Simulation summary

MnCrV4O12 in P1 by r2SCAN+U => mean on-site interatomic force constant (IFC) for Mn 143 N/m, mean on-site interatomic force constant (IFC) for Cr 284 N/m, mean on-site interatomic force constant (IFC) for V 666 N/m, mean on-site interatomic force constant (IFC) for O 230 N/m